Calculations on orthorhombic ordered LaAuZn<sub>2</sub>In<sub>0.5</sub>Ga<sub>0.5</sub> (space group C222) with r2SCAN (remark: doubtful: the cell and its end members may not have kept one structure) yield an energy of mixing from LaAuZn2In and LaAuZn2Ga in the I-4m2 structure of 0.565 meV/atom.